DFT results

We ran r2SCAN on Be_Si in diamond cubic silicon (defect with full tetrahedral symmetry, q = -2) and found that its mean distance from Be to 4 Si neighbours (for the defect's Be, 64-site cell, one k-point) is 2.213 Å and its net spin moment is 0 μB.